Calculated properties

DFT (PBEsol) run on PbSi2N4 [P21/m] finished: volume = 13.0 Å³ per atom